DFT results

When aqueous [Al(H2PO2)(H2O)5]²⁺ (octahedral, singlet, ligand bound by 1 O; ligand, in any protonation state: hypophosphite) is calculated with ωB97M-V/SMD//B3LYP-D4 with no outer waters, the IAO charge on Al is 1.53 e, the total IAO charge on coordinated H2PO2 is -0.56 e, the average intrinsic atomic orbital (IAO) charge per coordinated water molecule is 0.21 e and the most positive H atomic charge (IAO) is 0.458 e. When aqueous [Al(C2HO4)(H2O)4]²⁺ (octahedral, singlet, ligand bound by 2 carboxyl O, protonated at carboxyl O; ligand, in any protonation state: oxalate) is calculated with ωB97M-V/SMD//B3LYP-D4 with no outer waters, the IAO charge on Al is 1.56 e, the intrinsic atomic orbital charge on the oxalate ligand is -0.49 e, the average intrinsic atomic orbital (IAO) charge per coordinated water molecule is 0.23 e and the most positive H atomic charge (IAO) is 0.464 e.